Calculated properties

Task: estimate the rev-vdW-DF2//r2SCAN+rVV10 result for the reaction GeH2(g) + H* → GeH3* (insertion in a surface bond) at a surface Si atom that is rebonded to a step on H-covered Si(001)-2×1 with rebonded SB steps (A = 4.73 nm² per surface cell) (remark: not checked against measurements).
Answer: adsorption energy before reaction (negative if bound) -0.97 eV and reaction energy (from the separated reactants to the product) -1.99 eV

Q: What does RPBE//r2SCAN+rVV10 give for the reaction O-H* + MoOCl4 → O-MoCl4(OH)* (addition across a double bond) on silanol-terminated SiO2(101) in the α-cristobalite structure, αOH = 4.9 OH/nm² (single silanols only) (A = 1.63 nm² per surface cell) (remark: not checked against measurements)?
A: The adsorption energy before reaction (negative if bound) is 0.29 eV and the reaction energy (from the separated reactants to the product) is 0.86 eV.